First-principles data

Formula & Symmetry & Functional & mh* (harmonic average over directions) [m0] \\
\hline
GeZr3SnO10 & R3m & GGA-PBEsol & 2.136 \\